Computed values

LDA run on Pb2SnHfO6 (P4/mmm) finished: calculated VBM–CBM gap = 2.4 eV
PBEsol run on CoPd3Ni2Si3 (I-4m2) finished: a-axis length = 3.908 Å, lattice parameter c = 16.51 Å, mass density = 7.636 g/cm3, average nearest-neighbor distance = 2.384 Å
revTPSS run on MgGeN2 (R-3m) finished: hole eff. mass (directional harmonic avg.) = 0.963 m_e
PBE+D3(BJ) run on In3Al2As3P2 (R3m) finished: E_form = -0.3 eV per atom
GFN1-xTB (tight binding) run on Bi3SbTe6 (Cm), +2% biaxial strain in the (100) plane, other dimensions held finished: strain energy per atom = 7.152 meV atom⁻¹, avg. in-plane stress (+ = tension) = 1.758 GPa
GW (G₀W₀@PBEsol) run on RbKTiCl6 (F-43m), -0.5% uniaxial strain along [001] finished: calculated lowest direct band-gap energy E_dir = 4.702 eV
optB86b-vdW run on NbVW2 (P2/m) finished: calculated VBM–CBM gap = 0.0 eV
PBE run on Ti2S2SeTe (P3m1) (remark: doubtful: it includes the strain energy of another functional's geometry) finished: E_form = -1.0 eV per atom
HSE06 run on cuprite Cu2O, +4.5% biaxial strain in the (001) plane finished: calculated lowest direct band-gap energy E_dir = 1.704 eV; vs experiment: unstrained Cu2O (cuprite, Pn-3m): band gap 2.0 eV
PBE run on InGaAlN3 (P3m1), -0.75% biaxial strain in the (0001) plane finished: volume = 13 Å³/atom
AM05 run on Sr5Re5Si6 (Cm) finished: DOS near EF (about ±0.4 eV) = 0.622 states/eV per atom
MACE-MPA-0 (machine-learned potential) run on γ′-AlNi3 (Pm-3m) finished: volume = 11 Å³/atom